DFT results

Task: estimate the DFT-PBEsol result for ordered AlP0.5As0.5 [R3m, No. 160] (+0.5% biaxial strain in the (0001) plane).
Answer: E_strain 0.546 meV per atom and mean in-plane stress (negative in compression) 0.849 GPa

Q: What does DFT (LDA) give for novgorodovaite (CaCH2O3Cl) (remark: doubtful)?
A: The hole effective mass (harmonic mean over directions) is 2.634 m_0.